clean (001) face of TiSi2 in the C54 structure, surface Ti atom (bonded to H and 8 Si, and to Si of the adsorbate; 0.1 Å above the adsorbate-free surface's top heavy atom) beside intact adsorbed SiH2Cl2, θ = 0.64 nm⁻² by r2SCAN+rVV10 (remark: the thin slab distorts; the surface is metastable, as it has a lower form; at best metastable, as a reacted form is lower) → bond distance R(Ti–H) 1.85 Å, length of the shortest titanium–silicon bond 2.58 Å, length of the longest titanium–silicon bond 3.05 Å, Ti–Si(ads) bond length 2.57 Å